| Formula | Space group | Case | Theory | Remark | Isotropic ¹¹⁹Sn hyperfine coupling a [MHz] | Axial ¹¹⁹Sn hyperfine coupling b (A∥ = a + 2b) [MHz] |
|---|---|---|---|---|---|---|
| rutile SnO2 | P42/mnm | Cr on Sn's site, charge +1, spin 1/2, about D2h symmetry, nucleus: Sn with 6 O at 2.05 to 2.15 Å, 3.69 Å from the atom with the most spin, mean of 4 alike | hybrid DFT (HSE06) | the ground state is unsure; the isotropic part lacks core polarization | -53.9 | -1.75 |